Computed values

Calculations on Ba₂PtCuSb₂ (P-6m2, #187) with HSE06 yield a density of states within about 0.2 eV of the Fermi level of 0.263 states/eV per atom, a shear modulus (Hill average) of 28.12 GPa, a Young's modulus (Hill average) of 72.00 GPa, an elastic constant C11 of 110.6 GPa, an elastic constant C12 of 57.42 GPa and an elastic constant C13 of 24.46 GPa.
With HSE06, we obtain for MgCuZn₃O₅ (Imm2, #44) a volume of 11.9 Å³ per atom.
Calculations on Sn5SSe3Te (R3m) (on the lattice of Ge5SSe3Te) with HSE06 yield a density of states within about 0.2 eV of the Fermi level of 0.112 states/eV per atom.
Calculations on KAuS (Cmcm) with r²SCAN yield a calculated smallest direct gap of 2.637 eV.